{"formula": "SrPbGeO4", "sg": "P212121", "xc": "DFT-PBE", "lattice parameter a [Å]": 6.083, "lattice parameter b [Å]": 7.416, "lattice parameter c [Å]": 10.09}
{"formula": "Mg1 S3 Zn2", "sg": "#156", "case": "substitutional selenium impurity at the sulfur site (site 5 of 6), on 1 of 24 sublattice sites", "xc": "DFT-PBEsol", "lattice parameter a [Å]": 3.855, "lattice parameter c [Å]": 19.02, "mean dopant–neighbour distance over the 4 closest atoms [Å]": 2.464, "volume change per atom [%]": 0.617}